When Si on Al's site next to a vacancy of O in α-Al2O3 in R-3c (charge -2, spin 1/2, about C1 symmetry, nucleus: O with 4 Al at 1.87 to 1.94 Å, 3.36 Å from the atom with the most spin) is calculated with r2SCAN on HSE06 geometries (remark: in a test radical the isotropic part was over 25% off the all-electron value), the isotropic ¹⁷O hyperfine coupling a is -18.1 MHz and the axial ¹⁷O hyperfine coupling b (A∥ = a + 2b) is -2.30 MHz.
When the (Hf_Si–O_i) defect complex in low quartz (SiO2) (charge -1, spin 1/2, about C1 symmetry, nucleus: O with 1 Si at 1.68 Å and 1 Hf at 2.05 Å, part of the defect, 2.05 Å from the atom with the most spin) is calculated with hybrid DFT (HSE06), the isotropic ¹⁷O hyperfine coupling a is -23.3 MHz, the axial ¹⁷O hyperfine coupling b (A∥ = a + 2b) is -74.7 MHz, the quadrupole coupling eQVzz/h of ¹⁷O is -5.16 MHz, the field-gradient asymmetry η is 0.56, the net spin on the atom (in its Voronoi cell) is 0.437 electrons and the net s spin on the atom (in its PAW sphere) is 0.006 electrons.
When the (W_In–V_Zn) defect complex in InGaZnO4 in P2/m, No. 10 (Ga and Zn ordered in rows, charge +2, spin 1/2, on the In site with 6 O at a mean 2.19 Å, about C1 symmetry, nucleus: O with 1 Ga at 1.87 Å and 1 Zn at 2.00 Å, with the most spin) is calculated with hybrid DFT (HSE06) (remark: not fully relaxed), the isotropic ¹⁷O hyperfine coupling a is -45.3 MHz, the axial ¹⁷O hyperfine coupling b (A∥ = a + 2b) is -128 MHz, the quadrupole coupling eQVzz/h of ¹⁷O is -14.2 MHz, the field-gradient asymmetry η is 0.42, the net spin on the atom (in its Voronoi cell) is 0.866 electrons and the net s spin on the atom (in its PAW sphere) is 0.012 electrons.
We ran r2SCAN on HSE06 geometries on a N_i center in monoclinic HfO2 (charge 0, spin 1/2, about C1 symmetry, nucleus: O with 3 Hf at 2.04 to 2.16 Å, 2.5 Å from the atom with the most spin) (remark: in a test radical the isotropic part was over 25% off the all-electron value) and found that its isotropic ¹⁷O hyperfine coupling a is -17.6 MHz and its axial ¹⁷O hyperfine coupling b (A∥ = a + 2b) is -9.93 MHz.
When a Fe_Zr center in monoclinic ZrO2 in P2_1/c, No. 14 (charge +1, spin 5/2, about C1 symmetry, nucleus: O with 1 Fe at 2.22 Å and 2 Zr at 2.25 to 2.28 Å, 2.22 Å from the atom with the most spin) is calculated with DD-PBE0 on HSE06 geometries, the isotropic ¹⁷O hyperfine coupling a is -17.7 MHz, the axial ¹⁷O hyperfine coupling b (A∥ = a + 2b) is -24.0 MHz, the quadrupole coupling eQVzz/h of ¹⁷O is -14.4 MHz and the net spin on the atom (in its Voronoi cell) is 0.944 electrons.
We ran PBEsol on HSE06 geometries on a Mg_In center in cubic In2O3 (charge +1, spin 1, on the In site with 6 O at a mean 2.19 Å, about C1 symmetry, nucleus: O with 1 Mg at 2.08 Å and 3 In at 2.19 to 2.32 Å, 3.39 Å from the atom with the most spin) (remark: a lower, rearranged state exists) and found that its isotropic ¹⁷O hyperfine coupling a is -11.2 MHz, its axial ¹⁷O hyperfine coupling b (A∥ = a + 2b) is -20.9 MHz, its quadrupole coupling eQVzz/h of ¹⁷O is -3.92 MHz and its net spin on the atom (in its Voronoi cell) is 0.272 electrons.